According to PET-OMat-S (machine-learned potential), orthorhombic Zr₂BP (Cmcm) has a lowest zone-centre optic mode frequency (negative when imaginary) of 63.02 cm⁻¹. At the vdW-DF-cx level, orthorhombic CrPt₂ (Cmcm) shows a density of electronic states g(E) within roughly 0.2 eV on either side of the Fermi level of 1.296 states/eV per atom, a spin polarization near the Fermi level of 63.59 % and a highest spin moment of any atom of 2.647 μB. At the MS2 level, VGe2 (P6222) (+2% biaxial strain in the (0001) plane) (remark: doubtful: the average over energy may be far from the value at the Fermi level itself, and can even change the other way) shows a density of electronic states g(E) within roughly 0.2 eV on either side of the Fermi level of 0.582 states/eV per atom. According to DFT-PBEsol, tetragonal Co₂Pd₂Mn (I4mm) has a net magnetization of 1.49 μB per atom. According to r2SCAN+rVV10, rhombohedral GaB₄N₂P₃ (R3m) has a formation energy of -0.25 eV/atom. According to DFT-r2SCAN, CuInNiSn2 (P3m1) has a ρ of 8.107 g/cm³, a mean nearest-neighbor separation of 2.699 Å, an a-axis length of 4.357 Å, a cell parameter along the c axis of 5.912 Å and a mean bond length between the In site and its 11 nearest neighbours of 3.019 Å. According to GW (G₀W₀@r2SCAN), Pb2SnS3 (Pmmn) (-0.5% biaxial strain in the (001) plane) has a calculated energy gap of 1.18 eV. At the DFT-r2SCAN level, trigonal Sn₃Ge₂Si (P3m1) ((0001) biaxial strain, ε = -1.5%) shows a cell volume per atom of 27.8 A^3/atom. At the DFT-PBEsol level, tetragonal Y₆Cu₂ZnAg₃ (I4mm) shows a bulk modulus of 75 GPa. At the rev-vdW-DF2 level, cubic Y₂AuMg (Fm3̄m) shows a cell volume per atom of 24.3 A^3/atom. At the TPSS level, Ca8Cu (Fm-3m) (remark: doubtful: it includes the strain energy of another functional's geometry) shows a formation energy of 0.02 eV/atom. At the DFT-HSE06 level, rhombohedral TlLi₂BiCl₆ (R3̄) (at 1 GPa) shows a m_e* of 0.74 m_0.